Calculated properties

La3RhIr (C2/m, monoclinic) was studied in r²SCAN, where its cell volume per atom equals 30.0 Å3/atom.